Calculated properties

LAK gives neutral copper in an interstitial position in SiGe (Cm, #8) (30-atom supercell, Si-rich conditions) (remark: doubtful: it includes the strain energy of another functional's geometry) a formation enthalpy of 2.2 eV.

PBEsol predicts that a neutral aluminum-site vacancy in InGaAlSb₃ (Imm2, #44) (+2% equibiaxial strain parallel to (100) ({100} of the underlying tetragonal lattice), 30-atom simulation cell, pure elements as reservoirs) (remark: doubtful) has a formation enthalpy of 2.4 eV.